Simulation summary

| formula | symmetry | system | theory | remark | result |
|---|---|---|---|---|---|
| amorphous InGaZnO4 (cooled at 3 K/ps) | - | In atom (neighbours O at 2.05, 2.16, 2.19 and 2.37 Å; nearest metal Zn at 2.95 Å; 2.04 Å from the defect) at an O vacancy holding one H (charge 0; as H on metal; the missing O was bonded to 1 In, 1 Ga and 1 Zn; nearest metals Ga at 2.0 Å, In at 2.0 Å, Zn at 2.1 Å, Zn at 2.8 Å and Ga at 3.0 Å) | HSE06 on r2SCAN geometries | not checked against measurements; a learned potential made the glass; it may ionize in a larger cell; this method's Ga and In couplings were 30 to 70% too small in two measured radicals; the isotropic part lacks core polarization; this form is never the stable one in HSE06 | ¹¹⁵In hyperfine tensor average (Axx + Ayy + Azz)/3 1725 MHz; weakest principal hyperfine coupling to the indium-115 nucleus 1688 MHz; ¹¹⁵In A-tensor principal value (middle by absolute value) 1690 MHz; ¹¹⁵In hyperfine interaction along the principal axis of strongest coupling 1798 MHz |
| surface reaction CO2(a) → CO(a) + O(a) on Rh(111) at a pre-existing CO coverage of 6.0 nm⁻² | - | surface cell area 1.01 nm² | r2SCAN+rVV10//rev-vdW-DF2 | the same calculation in rev-vdW-DF2 missed its lab check on clean surfaces' barriers; the slab's lower magnetic state isn't used | energy barrier for the surface reaction from the adsorbed initial state 0.87 eV; reverse Ea relative to isolated adsorbed products 1.25 eV; TS energy vs. gas-phase reactant 0.41 eV; ΔETS relative to the clean surface (gas-phase reference for both) 0.26 eV |
| monoclinic HfO2 | P21/c | C on O's site, on the O site with 3 Hf neighbours at a mean 2.08 Å, net spin 0 μB at charge +4 and 1 μB at charge +3, in a metastable form at charge +4 | HSE06 | it has rearranged away from the named sites; such barriers missed their lab check, and real ones can be far lower | classical thermal barrier for electron capture from the 1D configuration-coordinate model, starting charge state +4 0.97 eV; Marcus electron-capture barrier, q = +4 0.70 eV |
| 4H-SiC(0001), with one H on each top Si atom, after adsorbing 6.1 H per nm² | - | removal of one surface atom as SiH2(g), 0.98 nm² surface cell | HSE06//r2SCAN+rVV10 | not checked against measurements; a rebuilt layer, which a real surface needn't reach; an upper bound; on the hexagonally stacked one of this polytype's two terraces | lowest removal energy found among the sites, with any ligands supplied by the surface 3.92 eV |
| amorphous MoO3 with 4.1 OH per nm² (a model of molybdenum's native oxide) | - | reaction O-H* + HfI4 → O-HfI3* + HI, 1.46 nm² cell | optB88-vdW//r2SCAN+rVV10 | not checked against measurements; a structure isn't fully relaxed; one patch of a glass that a learned potential made | reaction energy including product desorption, relative to the separated reactants -0.83 eV; energy required to desorb the gaseous product 0.49 eV |
| the gas-phase dissociative electron attachment e⁻ + C2F3 → CF2C⁻ + F | - | parent molecule: trifluorovinyl radical | PBE0-D3(BJ)//ωB97X-D3(BJ) | not checked against measurements | 0 K thermochemical threshold energy 2.36 eV |
| scandium-doped AlN, hexagonal BN-like polymorph with planarity enforced, 41.7% cation-site doping | - | on a wurtzite-phase (0001) template at -3% epitaxial strain, single quasirandom Al28Sc20N48 supercell | r²SCAN | not checked against measurements | a lattice parameter 3.208 Å; lattice constant c 4.674 Å |
| an interstitial H2 molecule in amorphous Ga2O3 | - | Fermi level at the conduction band minimum, against H2 gas | HSE06 (relaxed in HSE06) | a learned potential made the glass; not checked against measurements | σ(E_form) over void-adjacent sites (intact H2, q = 0) 0.15 eV |
| Zr on W's site beside an adatom of H in free-standing monolayer 2H-WSe2 | - | - | HSE06 | the same atoms are lower as another defect; such sites, shapes and spins missed their lab check | overall spin moment when the charge is +1 0.0 μ_B; d(Zr–H) to the nearest neighbour at q = +1 2.04 Å; QB(Zr) at q = +1 1.75 e; d(H–Se) to the nearest neighbour at q = +1 1.59 Å; QB(H) at q = +1 -0.10 e; overall spin moment when the charge is 0 1 μ_B |
| dissociation of adsorbed CH3N(CH)CH2 into adsorbed CH3N(CH)CH and H on Ni(111) | - | - | harmonic transition-state theory on rev-vdW-DF2 | this method missed its lab check on barriers | 200 °C forward rate constant, log10(k/s⁻¹) 9.8; 300 °C forward rate constant, log10(k/s⁻¹) 10.5; 400 °C forward rate constant, log10(k/s⁻¹) 11.1; log10 of the reverse rate constant in s⁻¹ at 300 °C, per site at unit coverages 7.8 |
| gas-phase ion-pair formation e⁻ + InMe(O2CH) → InMe⁺ + O2CH⁻ + e⁻ | - | - | CCSD(T)//ωB97X-D3(BJ) | not checked against measurements | 0 K thermochemical threshold energy 6.93 eV |
| dissociation of an isolated Sn(O)H molecule into SnH and O⁻ upon capture of a free electron | - | - | B2GP-PLYP-D3(BJ)//ωB97X-D3(BJ) | not checked against measurements | 0 K thermochemical threshold energy 2.04 eV |
| dissociation step *CHNH → *CH + *NH on the (10-15) facet of Ru | - | - | rev-vdW-DF2 | this method missed its lab check | energy barrier for the surface reaction from the adsorbed initial state 0.85 eV |
| Hf_Zn + H near the interface of amorphous Al2O3 on amorphous InGaZn4O7 | - | z = 2.3 Å into amorphous InGaZn4O7, with z = 0 at interface 1 | HISS | one site in one model; the glass itself may hold the carrier; the same calculation in HSE06 missed its lab check | (+3/+1) charge transition level above the VBM of amorphous InGaZn4O7 2.75 eV |
| Ag at the Σ5 (210)[001] symmetric tilt grain boundary in fcc Ir | - | substituted for Ir, areal solute concentration 3.03 atoms/nm² | PBEsol + Landauer transport | the same calculation in r2SCAN missed its lab check on pure metals' clean boundaries; may not be converged | impurity-induced excess boundary resistance (resistance × area) 0.129 fΩ m²; area-specific resistance 0.577 fΩ m²; ⟨R⟩, average electron reflection probability 54.3 %; Landauer conductance divided by cross-sectional area 0.9418 ×10¹⁵ S/m² |
| wurtzite-structure Al0.67Sc0.33N with 16.7% of its cation sites occupied by Ga | - | zero pressure, single Al24Sc16Ga8N48 SQS realization, uniform (no nucleation or domain walls) switching through the layered hexagonal structure | r²SCAN | - | Ps along c (ΔP/2) 113.4 μC cm⁻² |